Simulation summary

Compound; Space group; Case; Method; 50th-percentile optical transition energy [eV]
alpha-PbO2-type titania; -; -; SCAN+rVV10; 5.573
rhombohedral Zn₄SeTe₃; R3m; -; CAM-B3LYP; 8.168
rhombohedral zinc metasilicate (ZnSiO₃); R3c; -; r2SCANh; 13.83
orthorhombic indium monoselenide (InSe); Pnnm; -; HSE06+BSE; 3.533
SnSe2; I-42d; -; DFT-PBEsol; 4.016
orthorhombic SnSiO₄; Cmmm; -; DFT-r2SCAN; 11.75
monoclinic ZrHfSSe₃; Pm; -; rev-vdW-DF2; 2.439
ST12 germanium; -; -; TPSS; 1.907
tetragonal ZnMgSr₂P₂F₂; P4̄m2; 1/1 superlattice; HSE06+BSE; 4.684
monoclinic TiSnO₄ (titanium tin oxide); P2/c; 1/1 superlattice; SCAN+rVV10; 6.976
Mg2SnGeO6; C2/m; 1 + 1 superlattice; evGW0@r2SCAN; 12.55
trigonal Mg₄ZnHgAs₄ (magnesium zinc mercury arsenide); P3m1; 1/1 superlattice; WC; 2.772
tetragonal MgZnC (magnesium zinc carbide); P4/mmm; 4/4 superlattice; DFT-HSE06; 5.378
orthorhombic lead diselenide (PbSe₂); Pnnm; -; DFT (LDA); 2.125
monoclinic SiGe; P2₁; 4/4 superlattice; DFT-HSE06; 3.366
tetragonal MgSrPF; P4/nmm; -; DFT-PBEsol; 4.596